Calculated properties

DFT (r2SCAN) predicts that Heusler Pd2HfSn (Fm-3m) has a calculated density of 12.03 g/cc, an energy above the lowest-energy combination of other phases of 59 meV/atom, a cohesive energy of the solid of 5.17 eV/atom and an electronic DOS g(EF) of 0.38 per eV per atom.

r2SCAN+U gives the (001) surface of EuMoO4 (I41/a) a surface energy of 0.57 J/m2.

DFT (r2SCAN) gives cubic Hf4BN3 (Pm-3m) a surface energy of the most stable facet and termination in the N-rich limit of 1.65 J/m2 and a N-rich-limit work function ϕ of the energetically favoured termination of the easiest-to-form face of 2.20 eV.

DFT (r2SCAN) predicts that tetragonal CoPd8 (I4/mmm) has a volume of 14.6 A^3/atom.